Computed values

r2SCAN on r2SCAN+rVV10 geometries predicts that a Ga atom (in C4H10Ga; bonded to 2 C, and to 2 Ge of the surface) of reacted GaEt3 (split into C4H10Ga (on Ge) and C2H5 (on Ge)) on bare Ge(100), with buckled dimers (p(2×2)) (coverage 0.78 per nm²) (remark: other products may be lower) has a Bader charge of Ga (ground state) of 0.97 e, a Bader charge of Ga (with the core hole, counting its charge) of 0.96 e and an adsorbate's gain of Bader electrons with the core hole (which overstates the charge transfer) of 0.70.
DFT-r2SCAN predicts that N on O's site next to S on O's site in beta-Ga2O3 in C2/m (charge +1, on the O site with 3 Ga at 1.84 to 1.94 Å, atom: Ga with 5 O at 1.88 to 2.19 Å and 1 S at 2.31 Å, 2.3 Å from the defect) has a Bader charge of Ga (ground state) of 1.90 e and a change in the Bader charge of Ga (from the perfect crystal) of -0.10 e.
DFT-r2SCAN gives Ga_Hf-Al_Zr in ZrHfO4 in Pc (polar orthorhombic phase, Hf and Zr in alternate (001) planes, charge -2, atom: Ga with 5 O at 1.90 to 2.13 Å, part of the defect) a Bader charge of Ga (ground state) of 1.94 e.
r2SCAN on r2SCAN+rVV10 geometries predicts that a surface Ga atom (bonded to 3 As, and to C of the adsorbate; 0.5 Å below the adsorbate-free surface's top heavy atom) beside intact adsorbed CO on GaAs(110) (clean surface) (coverage 0.74 per nm²) has a Bader charge of Ga (ground state) of 0.74 e and a Bader charge of Ga (with the core hole, counting its charge) of 0.70 e.
r2SCAN on r2SCAN+rVV10 geometries predicts that a surface Ga atom (bonded to 3 As, and to N of the adsorbate; 0.6 Å below the adsorbate-free surface's top heavy atom) beside intact adsorbed aniline on bare In0.5Ga0.5As(110) (coverage 0.69 per nm²) (remark: the alloy is an ordered stand-in) has a Bader charge of Ga (ground state) of 0.79 e and a Bader charge of Ga (with the core hole, counting its charge) of 0.73 e.
DFT-r2SCAN gives Ga hopping between interstitial positions in hexagonal MoP in P-6m2 a Bader charge of Ga (at the transition state) of 0.15 e, a magnetic moment of Ga (at the transition state) of 0 μB, a relaxation volume (at the transition state) of 17.3 Å³, a shortest Ga-P distance (at the transition state) of 2.27 Å and a shortest Ga-Mo distance (at the transition state) of 2.44 Å.
DFT-r2SCAN gives V_Sb-V_Ga in GaSb-I (charge -2) a Bader charge of Ga (mean over 2 atoms 2.9 Å from the defect's centre) of 0.23 e, a Bader charge of Sb (mean over 3 atoms 3.0 Å from the defect's centre) of -0.21 e, a Bader charge of Ga (one atom 3.8 Å from the defect's centre) of 0.31 e, a Bader charge of Sb (mean over 2 atoms 4.2 Å from the defect's centre) of -0.31 e, a Bader charge of Ga (mean over 4 atoms 4.4 Å from the defect's centre) of 0.28 e and a Bader charge of Ga (mean over 2 atoms 4.5 Å from the defect's centre) of 0.28 e.
r2SCAN on r2SCAN+rVV10 geometries gives a surface Ga atom (bonded to 3 N, and to N of the adsorbate; level with the adsorbate-free surface's top heavy atom) beside reacted SiH3(NiPr2) (split into C6H16NSi (on Ga and N) and H (on Ga)) on GaN(10-10) (clean surface) (coverage 1.01 per nm²) (remark: other products may be lower) a Bader charge of Ga (ground state) of 1.58 e and a Bader charge of Ga (with the core hole, counting its charge) of 1.86 e.
DFT-r2SCAN predicts that Ga hopping between interstitial positions in tetragonal Ta4N3 in I4/mmm (vacancy-ordered rock-salt structure) has a Bader charge of Ga (in the lowest state) of -1.03 e, a magnetic moment of Ga (in the lowest state) of 0 μB, a relaxation volume (in the lowest state) of 14.2 Å³ and a shortest Ga-Ta distance (in the lowest state) of 2.35 Å.
DFT-r2SCAN gives Si_Ga-O_P in 3C-GaP (charge 0) a Bader charge of Ga (one atom 4.0 Å from the defect's centre) of 0.79 e, a Bader charge of P (one atom 4.4 Å from the defect's centre) of -0.81 e, a Bader charge of Ga (one atom 5.1 Å from the defect's centre) of 0.80 e and a Bader charge of Ga (one atom 5.7 Å from the defect's centre) of 0.79 e.
DFT-r2SCAN gives vacancy-assisted Ga migration in orthorhombic IrSi in Pnma (on Si's site, paired with a vacancy of Si, axes b < a < c) a Bader charge of Ga (in the lowest state) of 0.70 e, a magnetic moment of Ga (in the lowest state) of 0 μB, a relaxation volume (in the lowest state) of -1.9 Å³, a shortest Ga-Ir distance (in the lowest state) of 2.52 Å and a shortest Ga-Si distance (in the lowest state) of 2.66 Å.
r2SCAN on r2SCAN+rVV10 geometries gives a Ga atom (in Cl2Ga; bonded to 2 Cl, and to 2 Ir of the surface) of reacted GaCl3 (split into Cl2Ga (on Ir) and Cl (on Ir)) on Ir(111) surface with a 1/4 ML (2×2) oxygen overlayer in fcc hollow sites (coverage 0.98 per nm²) (remark: other products may be lower) a Bader charge of Ga (ground state) of 1.22 e, a Bader charge of Ga (with the core hole, counting its charge) of 1.26 e and an adsorbate's gain of Bader electrons with the core hole (which overstates the charge transfer) of 0.92.
DFT-r2SCAN predicts that N_i-Ga_Al in wurtzite AlN (charge -3, atom: Ga with 4 N at 1.93 to 1.97 Å, part of the defect) has a Bader charge of Ga (ground state) of 1.59 e.
r2SCAN on r2SCAN+rVV10 geometries gives a Ga atom (in ClGa; bonded to Cl, and to 3 Co of the surface) of reacted GaCl3 (split into ClGa (on Co) and 2 × Cl (on Co)) on bare Co(0001) (coverage 1.19 per nm²) (remark: other products may be lower) a Bader charge of Ga (ground state) of 0.66 e, a Bader charge of Ga (with the core hole, counting its charge) of 0.55 e and an adsorbate's gain of Bader electrons with the core hole (which overstates the charge transfer) of 1.08.
DFT-r2SCAN predicts that Ga hopping between interstitial positions in trigonal W2C in P-31m has a Bader charge of Ga (at the transition state) of -0.10 e, a magnetic moment of Ga (at the transition state) of 0 μB, a relaxation volume (at the transition state) of 16.0 Å³, a shortest Ga-W distance (at the transition state) of 2.28 Å and a shortest Ga-C distance (at the transition state) of 2.73 Å.
DFT-r2SCAN predicts that N_O-Ga_Zr in monoclinic ZrO2 (charge +2, on the O site with 3 Zr at 2.05 to 2.16 Å, atom: Ga with 4 O at 1.89 to 1.99 Å and 1 N at 1.91 Å, part of the defect) has a Bader charge of Ga (ground state) of 1.89 e.